Calculated properties

crystal	space group	functional	surface energy per unit area [J m-2]
MgAl2Ge2(10-12) surface	P-3m1, #164	DFT-r2SCAN	0.71